We ran r²SCAN+U on BaCaCuO3 in C2/m and found that its largest spin moment within a sphere is 0.53 μB.

We ran r²SCAN+rVV10 on C₁₁H₁₁N₃S₂ in P1̄, triclinic and found that its electron density of states mass is 3.3 m_e, its effective density of conduction states at 300 K is 1.5e+20 per cm³, its distance to the next conduction band is 0.07 eV, its hole mass is 13 m_e, its hole density of states mass is 10 m_e and its effective density of valence states at 300 K is 8.4e+20 per cm³.

We ran DFT-HSE06 on GaIn₂TlCl₄ in P2/m, monoclinic and found that its calculated least direct gap is 2.00 eV, its calculated band gap with spin-orbit coupling is 1.93 eV and its calculated least direct gap with spin-orbit coupling is 1.93 eV.

When Bi₄ZnMgBa₂ in I4̄m2, tetragonal is calculated with r²SCAN+rVV10, the electrons per atom (filled shells, Ba 5p) is 6.0, the band centre from the Fermi level (filled shells, Ba 5p) is -13.78 eV, the electrons per atom (filled shells, Zn 3d) is 10, the band centre from the Fermi level (filled shells, Zn 3d) is -7.57 eV, the electrons per atom (filled shells, Bi 6s) is 1.8 and the band centre from the Fermi level (filled shells, Bi 6s) is -10.62 eV.